First-principles data

compound & case & method & remark & result \\
\hline
Rh65Ti35 as a non-crystalline solid & melt-quenched, static structure & LDA + Kubo-Greenwood on PBEsol geometries & the same calculation in r2SCAN missed its lab check on glasses; one sample is partly crystalline; a learned potential made the glass & ρ0 163 μΩ cm \\
reaction SiH3CH3* → CH3* + SiH3* on Si-terminated MnP-type RhSi(011) (axes b < a < c) precovered with 8.8 CH3 per nm² & A = 1.58 nm² & optB88-vdW//rev-vdW-DF2 & the same calculation in rev-vdW-DF2 missed its lab check on clean surfaces' barriers; the layer has a lower arrangement that the search missed; counts from the reactant's rearranged layer; the top may be too high, as its layer is in a higher form than the reactant's; the search may have missed a lower arrangement of the layer; only an estimate, as no saddle converged; it binds differently on the clean surface & transition-state energy relative to that on the clean surface, both referenced to the gas phase 1.77 eV \\